{"formula": "CsYCdS3", "sg": "Cmcm, No. 63", "xc": "r²SCAN+rVV10", "average Bader volume of Cs [Å3]": 37.2, "average Bader volume of Y [Å3]": 14.6, "average Bader volume of Cd [Å3]": 18.6, "average Bader volume of S [Å3]": 32.9}
{"formula": "Sc2Pt3In2", "sg": "C2/m, No. 12", "xc": "r2SCAN", "average partial charge on scandium by Bader partitioning [e]": 1.66, "average partial charge on platinum by Bader partitioning [e]": -1.51, "average partial charge on indium by Bader partitioning [e]": 0.61}